We ran r2SCAN+rVV10 on the etch step (*O)2Si(OH)2 + H2O(g) + NH3(g) → (*O)Si(OH)3 + *OH + NH3(g) (H2O breaking the Si-O back bond, with NH3 as the proton's relay; once the site has reacted with 1 H2O) on amorphous SiO2 with 4.1 OH per nm² (at the Si that starts bonded to O at 1.61, O at 1.63, O at 1.63 and O at 1.63 Å, whose 1.63 Å bond breaks, 1.45 nm² cell) (remark: one patch of a glass that a learned potential made; one site of one small amorphous model; the surface is metastable, as it has a lower form) and found that its energy of the highest occupied state of the initial slab, referenced to vacuum is -8.05 eV, its lowest unoccupied level of the slab relative to the vacuum level before reaction is -1.76 eV, its highest occupied eigenvalue of the reacted slab, referenced to the vacuum level, with no gas-phase products present is -8.12 eV and its lowest unoccupied energy level of the slab relative to vacuum after the reaction step and removal of any gaseous product is -1.75 eV.